Computed values

Task: estimate the r²SCAN result for tetragonal AgCuF6Fr2 [I4/mmm, tetragonal].
Answer: total magnetic moment per atom 0.00 μB/atom